Cu4TeSe3 in Pmn21; r2SCAN meta-GGA; Se 4p electron count per atom (filled states) 4.8; DOS-weighted average of E − E_F over occupied Se 4p states -3.20 eV
Cd2Th in P6/mmm; r2SCAN meta-GGA; Th 6d electron count per atom (filled states) 3.6; DOS-weighted average of E − E_F over occupied Th 6d states -1.92 eV; Th 5f electron count per atom (filled states) 0.5; DOS-weighted average of E − E_F over occupied Th 5f states -1.05 eV; Cd 4d electron count per atom (filled states) 9.9; DOS-weighted average of E − E_F over occupied Cd 4d states -9.10 eV
gamma-Na2B4O7; r2SCAN meta-GGA; B 2p electron count per atom (filled states) 1.1; centroid of the occupied B 2p PDOS (E_VBM = 0) -5.35 eV; O 2p electron count per atom (filled states) 5.0; centroid of the occupied O 2p PDOS (E_VBM = 0) -3.15 eV
FeCu3O6 in Cmmm; r2SCAN+U; Cu 3d electron count per atom (filled states) 9.0; centroid of the occupied Cu 3d PDOS (E_VBM = 0) -4.63 eV; Fe 3d electron count per atom (filled states) 5.6; centroid of the occupied Fe 3d PDOS (E_VBM = 0) -6.07 eV; O 2p electron count per atom (filled states) 5.0; centroid of the occupied O 2p PDOS (E_VBM = 0) -3.15 eV
C4H5NO3 in P212121; r2SCAN+rVV10; C 2p electron count per atom (filled states) 2.5; centroid of the occupied C 2p PDOS (E_VBM = 0) -4.91 eV; H 1s electron count per atom (filled states) 0.6; centroid of the occupied H 1s PDOS (E_VBM = 0) -5.17 eV; O 2p electron count per atom (filled states) 4.6; centroid of the occupied O 2p PDOS (E_VBM = 0) -3.28 eV
C17H11Cl2N3O in P-1; r2SCAN+rVV10; C 2p electron count per atom (filled states) 2.7; centroid of the occupied C 2p PDOS (E_VBM = 0) -4.84 eV; H 1s electron count per atom (filled states) 0.7; centroid of the occupied H 1s PDOS (E_VBM = 0) -5.92 eV; O 2p electron count per atom (filled states) 4.6; centroid of the occupied O 2p PDOS (E_VBM = 0) -3.08 eV
InZnYLa in F-43m; r2SCAN meta-GGA; La 5d electron count per atom (filled states) 2.6; DOS-weighted average of E − E_F over occupied La 5d states -1.80 eV; La 4f electron count per atom (filled states) 0.1; DOS-weighted average of E − E_F over occupied La 4f states -0.92 eV; Y 4d electron count per atom (filled states) 2.0; DOS-weighted average of E − E_F over occupied Y 4d states -1.59 eV
AcCO in C2/m; r2SCAN meta-GGA; Ac 6d electron count per atom (filled states) 1.2; centroid of the occupied Ac 6d PDOS (E_VBM = 0) -1.72 eV; Ac 5f electron count per atom (filled states) 0.4; centroid of the occupied Ac 5f PDOS (E_VBM = 0) -1.19 eV; C 2p electron count per atom (filled states) 2.8; centroid of the occupied C 2p PDOS (E_VBM = 0) -1.41 eV
ZrFe2Ba3O9 in P-3m1; r2SCAN+U; O 2p electron count per atom (filled states) 5.1; DOS-weighted average of E − E_F over occupied O 2p states -2.02 eV
CdKAsBr6 in P312; r2SCAN+rVV10; K 3p electron count per atom (filled states) 6.0; centroid of the occupied K 3p PDOS (E_VBM = 0) -12.09 eV; Cd 4d electron count per atom (filled states) 10; centroid of the occupied Cd 4d PDOS (E_VBM = 0) -7.17 eV; As 4s electron count per atom (filled states) 2.0; centroid of the occupied As 4s PDOS (E_VBM = 0) -9.19 eV
Zr3HfSc4 in C2/m; r2SCAN meta-GGA; Sc 3d electron count per atom (filled states) 1.8; DOS-weighted average of E − E_F over occupied Sc 3d states -0.99 eV; Hf 5d electron count per atom (filled states) 3.1; DOS-weighted average of E − E_F over occupied Hf 5d states -1.20 eV; Zr 4d electron count per atom (filled states) 3.2; DOS-weighted average of E − E_F over occupied Zr 4d states -1.18 eV
TiNiIrZn in I-4m2; r2SCAN meta-GGA; Ti 3d electron count per atom (filled states) 3.0; DOS-weighted average of E − E_F over occupied Ti 3d states -2.64 eV; Ni 3d electron count per atom (filled states) 8.9; DOS-weighted average of E − E_F over occupied Ni 3d states -2.12 eV; Ir 5d electron count per atom (filled states) 8.2; DOS-weighted average of E − E_F over occupied Ir 5d states -3.23 eV
IrRu2 in Cmcm; r2SCAN meta-GGA; Ru 4d electron count per atom (filled states) 7.1; DOS-weighted average of E − E_F over occupied Ru 4d states -3.43 eV; Ir 5d electron count per atom (filled states) 7.8; DOS-weighted average of E − E_F over occupied Ir 5d states -4.10 eV
MgScAlS4 in Imma; r2SCAN meta-GGA; Sc 3d electron count per atom (filled states) 1.6; Al 3p electron count per atom (filled states) 1.5; S 3p electron count per atom (filled states) 5.0; centroid of the occupied S 3p PDOS (E_VBM = 0) -2.11 eV
WTa in Imma; r2SCAN meta-GGA; Ta 5d electron count per atom (filled states) 4.0; DOS-weighted average of E − E_F over occupied Ta 5d states -2.18 eV; W 5d electron count per atom (filled states) 5.0; DOS-weighted average of E − E_F over occupied W 5d states -2.20 eV
PdAgSb4 in P21/c; r2SCAN meta-GGA; Sb 5p electron count per atom (filled states) 3.3; DOS-weighted average of E − E_F over occupied Sb 5p states -3.00 eV
Al11FeY in C2/m; r2SCAN meta-GGA; Y 4d electron count per atom (filled states) 2.3; DOS-weighted average of E − E_F over occupied Y 4d states -2.59 eV; Fe 3d electron count per atom (filled states) 7.0; DOS-weighted average of E − E_F over occupied Fe 3d states -2.18 eV; Al 3p electron count per atom (filled states) 2.1; DOS-weighted average of E − E_F over occupied Al 3p states -4.35 eV
CuSrTeF in P4/nmm; r2SCAN meta-GGA; F 2p electron count per atom (filled states) 5.8; centroid of the occupied F 2p PDOS (E_VBM = 0) -6.45 eV
C6H4N4S in Pbcn; r2SCAN+rVV10; C 2p electron count per atom (filled states) 2.4; centroid of the occupied C 2p PDOS (E_VBM = 0) -6.21 eV; H 1s electron count per atom (filled states) 0.4; centroid of the occupied H 1s PDOS (E_VBM = 0) -8.81 eV; N 2p electron count per atom (filled states) 3.7; centroid of the occupied N 2p PDOS (E_VBM = 0) -5.57 eV
Sr2MgNi3Ge4 in P-4m2; r2SCAN meta-GGA; Ni 3d electron count per atom (filled states) 8.9; DOS-weighted average of E − E_F over occupied Ni 3d states -1.78 eV; Ge 4s electron count per atom (filled states) 1.6; DOS-weighted average of E − E_F over occupied Ge 4s states -8.52 eV; Ge 4p electron count per atom (filled states) 3.4; DOS-weighted average of E − E_F over occupied Ge 4p states -2.61 eV
MoRu3 in P63/mmc; r2SCAN meta-GGA; Mo 4d electron count per atom (filled states) 5.1; DOS-weighted average of E − E_F over occupied Mo 4d states -2.76 eV; Ru 4d electron count per atom (filled states) 7.2; DOS-weighted average of E − E_F over occupied Ru 4d states -2.85 eV
In3Sc4Si in Pmm2; r2SCAN meta-GGA; Si 3p electron count per atom (filled states) 3.2; DOS-weighted average of E − E_F over occupied Si 3p states -2.59 eV
Zr6C5 in C2/c; r2SCAN meta-GGA; Zr 4d electron count per atom (filled states) 2.8; C 2p electron count per atom (filled states) 3.3; DOS-weighted average of E − E_F over occupied C 2p states -2.84 eV
C8H14CaN4O8S2 in P-1; r2SCAN+rVV10; C 2p electron count per atom (filled states) 2.3; centroid of the occupied C 2p PDOS (E_VBM = 0) -6.00 eV; O 2p electron count per atom (filled states) 4.9; centroid of the occupied O 2p PDOS (E_VBM = 0) -4.17 eV; N 2p electron count per atom (filled states) 3.7; centroid of the occupied N 2p PDOS (E_VBM = 0) -6.78 eV